Computed values

formula, space group, case, method, result
LiBiSe2, P41212, (201) surface, r2SCAN, surface formation energy 0.25 J/m2
La2O7Ti2, P21, -, r2SCAN+U, compression modulus 150 GPa
S2Si, P42/nmc, "bands: hse06, direction: fastest, kelvin: 300, field: 100, length: 50", ensemble Monte Carlo (on r2SCAN's valleys corrected by HSE06), electron peak velocity v_peak 1.84 10⁷ cm/s; electric field to reach 90% of the maximum electron drift velocity 140 kV/cm; electric field at peak electron drift velocity 200 kV/cm; percentage fall in electron velocity from its maximum on doubling the field 20 %; electron drift velocity under an applied field of 100 kV/cm 1.41 10⁷ cm/s; ensemble-averaged electron energy at a field strength of 100 kV/cm 0.081 eV
Al4NiSi2Sr, R-3m, -, r2SCAN, net spin moment 0.00 Bohr magnetons per atom